First-principles data

With r2SCAN+rVV10, we obtain for CsMg4As3 (P4/mmm) a volumetric mass density of 3.56 g/cc and an atomisation energy per atom of 2.98 eV atom⁻¹.